| formula | symmetry | functional | D(E_F) [per eV per atom] |
|---|---|---|---|
| Pt7Sr2 | R-3m | DFT-r2SCAN | 0.45 |
| MgZr5Ru6 | Immm | DFT-r2SCAN | 0.33 |
| Bi3Y4Se | Cmmm | r2SCAN+rVV10 | 0.26 |
| Ga2AuPdSr | P4/nmm | DFT-r2SCAN | 0.47 |